{"formula": "4H-SiC (P63mc) with Se on 1.56% of the Si sites (7.6×10²⁰ cm⁻³)", "case": "periodic array of neutral dopants, site beside 4 C (quasi-cubic), at the undoped r2SCAN lattice, site symmetry 3m", "xc": "r2SCAN", "remark": "not checked against measurements; another form is close in energy, and other methods may prefer it", "interatomic distance from Se averaged over its first nearest neighbors (1NN) [Å]": 2.098, "smallest first-neighbour distance around selenium [Å]": 2.046, "maximum nearest-neighbor (NN) distance d_max of Se [Å]": 2.115, "displacement of the Se atom from its ideal lattice site [Å]": 0.01, "mean bond distance between the atom to be replaced and its first neighbours in the perfect host crystal [Å]": 1.885, "average relative lattice constant change expected on relaxing the supercell [%]": 0.234}